DFT results

## gamma-MoC in P-6m2
DFT (PBE) results
frequency of the lowest Γ-point optical mode (negative values denote imaginary frequencies): 521.8 cm⁻¹

## antifluorite Mg2Sn in Fm-3m
PW91 results
remark: doubtful
DOS near E$_{F}$ (about ±0.2 eV): 0.074 states/eV per atom